{"compound": "amorphous Si3N4 with surface densities of 4.3 NH2 and 4.3 NH per nm²", "system": "reaction Mo(CO)6 → Mo(CO)5* + CO at a full inhibitor layer of benzotriazole (bound by benzotriazole + NH2* → C6H4N3* + NH3; 3.4 per nm²), less one molecule per cell,, 1.16 nm² periodic slab model", "method": "r2SCAN+rVV10", "remark": "one patch of a glass that a learned potential made; the slab has a lower form", "length of the reacting Mo–N bond in the transition-state structure [Å]": 2.94, "length of the reacting Mo–C bond in the transition-state structure [Å]": 2.83}
{"compound": "PZT 50/50 (Pb2ZrTiO6)", "space_group": "R3m, #160", "system": "As at the Ti position", "method": "DD-RSH-CAM", "remark": "this method missed its lab check", "highest stable charge q [e]": 1, "lowest thermodynamically stable charge state [e]": -1}
{"compound": "N on O's site in amorphous In-Ga-Zn oxide (In:Ga:Zn = 1:3:2)", "system": "at an O site originally bonded to Ga at 1.82 Å, Zn at 1.99 Å, Zn at 2.00 Å, Zn at 2.02 Å", "method": "DD-PBE0", "remark": "a learned potential made the glass; not checked against measurements, and a related check on crystals missed; a single hole may be bound too weakly; one site in one model", "U_eff [eV]": -0.36}
{"compound": "CH3 overlayer on tetragonal MoSi2(110) (mixed Mo/Si termination)", "system": "periodic surface cell of 1.25 square nanometres", "method": "rev-vdW-DF2", "remark": "not checked against measurements; the surface itself rearranges", "average chemisorption or physisorption energy per adsorbate at 8.8 per nm², negative if bound [eV]": -1.90, "average chemisorption or physisorption energy per adsorbate at 9.6 per nm², negative if bound [eV]": -1.83, "average chemisorption or physisorption energy per adsorbate at 10.4 per nm², negative if bound [eV]": -1.71}
{"compound": "a-SiO2 with a surface OH coverage of 4.1 per nm²", "system": "reaction [C4H10O2Si]H* + MoO2Cl2 → [C4H10O2Si]MoO2Cl* + HCl at a full inhibitor layer of butyltrihydroxysilane (bound by Si(nBu)(OH)3 + H* → SiC4H11O2* + H2O; 2.8 per nm²), less one molecule per cell,, 1.45 nm² periodic slab model", "method": "rev-vdW-DF2//r2SCAN+rVV10", "remark": "not checked against measurements; one patch of a glass that a learned potential made; the slab has a lower form", "ΔE_rxn (separated reactants → adsorbed products) [eV]": -0.57}
{"compound": "acac* + N2H4* → Hacac* + NH2NH* on Ru(10-11)", "system": "Hacac: acetylacetone (enol), acac: acetylacetonate", "method": "r2SCAN+rVV10//rev-vdW-DF2", "remark": "not checked against measurements", "ΔE of reaction with adsorbates at infinite separation [eV]": 0.02}
{"compound": "substrate-free Hf0.5Zr0.5O2 film with a thickness of 10 cation layers, cut parallel to the (011) plane of the polar Pca21 crystal", "system": "P_s along c, interleaved Hf and Zr atomic layers, nothing adsorbed", "method": "r2SCAN+rVV10", "remark": "not checked against measurements; it may have no barrier to the lower form; only metastable", "effective CN in cation plane 1, counted from the surface toward which the polarization points": 4.5, "effective CN in cation plane 2, counted from the surface toward which the polarization points": 6.3, "effective CN in cation plane 3, counted from the surface toward which the polarization points": 6.6, "effective CN in cation plane 4, counted from the surface toward which the polarization points": 6.5, "effective CN in cation plane 5, counted from the surface toward which the polarization points": 6.5, "effective CN in cation plane 6, counted from the surface toward which the polarization points": 6.5}
{"compound": "aluminum (Al)", "space_group": "Fm-3m, #225", "system": "under (001)[110] shear, all other stress components relaxed", "method": "GGA-PBEsol", "remark": "past the first instability in r2SCAN", "shear stress (true) at 21% applied shear strain [GPa]": 5.34, "shear stress (true) at 24.5% applied shear strain [GPa]": 5.29, "shear stress (true) at 28% applied shear strain [GPa]": 4.99}
{"compound": "reactant complex of the gas-phase ligand exchange MoH2Cp2 + Al(C2H5)3 → MoH(C2H5)Cp2 + AlH(C2H5)2", "system": "2S+1 = 1", "method": "ωB97M-V//ωB97X-D3(BJ)", "remark": "not checked against measurements", "enthalpy minus the summed enthalpies of the isolated reactants, all at 298 K [kJ mol⁻¹]": -81.1}
{"compound": "Rh(EtCp) adsorbed on Rh(111) precovered with 4.0 N per nm²", "system": "periodic surface cell of 1.01 square nanometres", "method": "rev-vdW-DF2", "net QTAIM charge on the adsorbate [e]": 0.56, "work-function difference between the surface with and without the adsorbate [eV]": -1.50, "maximum harmonic vibrational wavenumber of the adsorbate [cm⁻¹]": 3152}
{"compound": "W(NtBu)2(NMe2)2 adsorbed on TiN(111), with a full layer of O in the places of the next N", "system": "molecular adsorption, coverage 0.68 nm⁻²", "method": "r2SCAN+rVV10", "remark": "not checked against measurements; an idealized termination; a bond of the surface opens", "electronic adsorption energy ΔE_ads, exothermic negative [eV]": -1.82}
{"compound": "4H-silicon carbide", "space_group": "P63mc, #186", "system": "F-vacancy pair (F_C–Va_C), 4H polytype, charge 0, spin 1/2, on the quasi-cubic site of C and the quasi-cubic site of C, about C1 symmetry, nucleus: Si with 3 C at 1.83 to 1.86 Å, with the most spin", "method": "DD-PBE0 on HSE06 geometries", "local spin population from Voronoi analysis [electrons]": 0.417}
{"compound": "H interstitial in amorphous In-Ga-Zn-O (In:Ga:Zn = 1:1:2)", "system": "site mean", "method": "HISS", "remark": "a learned potential made the glass; leaves out levels buried in the valence band, so may be too shallow", "filled Kohn-Sham defect level of H relative to the conduction band minimum (CBM) in the -1 charge state [eV]": -2.80}
{"compound": "isolated Ar⁰–Tl⁰ atom pair", "system": "lowest potential curve found, separated-atom asymptote set to zero", "method": "scalar-relativistic LDA", "remark": "not checked against measurements", "V(r = 0.3 Å) [eV]": 8428.9, "V(r = 0.35 Å) [eV]": 5683.5, "V(r = 0.4 Å) [eV]": 3943.8, "V(r = 0.45 Å) [eV]": 2802.5, "V(r = 0.5 Å) [eV]": 2043.2, "V(r = 0.6 Å) [eV]": 1162.5}
{"compound": "Al(CH3CH(CH2)CH3)2Cl* → Al(CH3CH(CH2)CH3)Cl* + CH3CH(CH2)CH3* on the Al-terminated Al3Ta(110) surface", "method": "harmonic transition-state theory on RPBE//rev-vdW-DF2", "remark": "a pose with a barely broken bond is lower", "log10(k_1/s⁻¹), forward step, T = 200 °C": 11.8, "log10(k_1/s⁻¹), forward step, T = 300 °C": 12.0, "log10(k_1/s⁻¹), forward step, T = 400 °C": 12.0}
{"compound": "bare monoclinic HfO2(-111)", "system": "reaction SiMe3Cl → SiMe3* + Cl* (dissociative adsorption), 1.31 nm² cell", "method": "r2SCAN+rVV10", "Bader charge of the reacting Hf atom at the transition state [e]": 2.71, "Bader charge of the reacting O atom at the transition state [e]": -1.34, "Bader charge of the reacting Si atom at the transition state [e]": 2.93, "Bader charge of the reacting Cl atom at the transition state [e]": -0.77}
{"compound": "C2H2 adsorbed on the (110) facet of Mo3Si with Si as the terminating layer", "method": "detailed balance with unit sticking on optB88-vdW//rev-vdW-DF2", "remark": "the same calculation in rev-vdW-DF2 missed its lab check on binding energies", "log10 of the desorption rate constant in s⁻¹ at 200 °C": -5.9, "log10 of the desorption rate constant in s⁻¹ at 300 °C": -1.9, "log10 of the desorption rate constant in s⁻¹ at 400 °C": 0.9}
{"compound": "amorphous-phase InGaZnO4", "system": "O atom (bonded to 2 In and 2 Zn; 3.49 Å from the defect) at interstitial H (charge -1; as a hydroxyl; nearest metals Zn at 2.4 Å, Ga at 2.6 Å, In at 2.6 Å, In at 2.9 Å and Zn at 3.2 Å)", "method": "r²SCAN", "remark": "such values missed their lab check; a learned potential made the glass; it may ionize in a larger cell; metals trap two of the electrons, and in HSE06 such forms are almost never as stable as charge +1; includes a lasting rearrangement of the glass", "C_Q(¹⁷O) [MHz]": 0.81, "asymmetry parameter η of the electric field gradient tensor": 0.70}
{"compound": "V_O in a-In-Ga-Zn-O (In:Ga:Zn = 1:1:4)", "system": "4-site average, local environment of the O site: 4 Zn", "method": "HSE", "remark": "a learned potential made the glass; probably too shallow; leaves out levels buried in the valence band; some of its traps are shallow in r2SCAN, and may ionise in a larger cell", "ε_def − E_CBM (occupied Kohn-Sham level), q = 0 [eV]": -1.49}
{"compound": "aluminum nitride (AlN)", "system": "interstitial C atom, most stable configuration on the diffusion path", "method": "HSE", "remark": "a rival form or path lies close; not checked against measurements", "minimum principal component of the elastic dipole tensor, charge state +2, Fermi level at the valence band maximum (positive for expansion) [eV]": 8.5, "intermediate principal double-force moment of the defect (elastic dipole, positive = expansive), charge +2, Fermi level at the top of the valence band [eV]": 8.5, "most positive principal value of the elastic dipole tensor for charge state +2, Fermi level pinned at the VBM (positive for an expansive defect) [eV]": 30.7}
{"compound": "R-stacked bilayer MoS2 halfway between the AbA BcB and AbA CaC stackings", "system": "under +2% biaxial strain, stacking listed bottom to top, anions in uppercase", "method": "RPA@PBEsol on r2SCAN+rVV10 geometries", "remark": "not checked against measurements; sensitive to the layer spacing, which this method didn't relax", "energy measured from that of the AbA BcB registry [meV per unit cell]": 12.12}
{"compound": "monoclinic (P21/c) ZrO2 with Gd on 12.5% of the cation sites, Ti on 6.25% of the cation sites and compensating vacancies on 3.12% of the O sites", "system": "stress-free, one quasi-random Zr26Gd4Ti2O62 cell", "method": "GGA-PBEsol", "remark": "not checked against measurements; 4f levels left out", "calculated electronic band gap (counting any defect levels) [eV]": 2.99}
{"compound": "the reaction SiCl3I* → SiCl2I* + Cl* on Si-terminated CoSi2(111)", "method": "r2SCAN+rVV10//rev-vdW-DF2", "remark": "the same calculation in rev-vdW-DF2 missed its lab check", "activation energy (E_a) relative to the adsorbed reactant state [eV]": 1.33, "E_TS relative to the gas-phase reactant [eV]": 0.83}
{"compound": "rutile SnO2", "space_group": "P42/mnm", "system": "Pt on Sn's site, neutral", "method": "r²SCAN", "interatomic separation r(Pt-O) for the 6 O atoms closest to Pt [Å]": 2.03, "Pt–O bond-stretching force constant (6 nearest O neighbours) [eV/Å²]": 10.9}